Computed values

Task: estimate the HSE06 hybrid DFT result for B substituting for C (5-fold site) in Ti2Al2Hf2C5 in R-3m (1 in 15).
Answer: energy of substitution 1.7 eV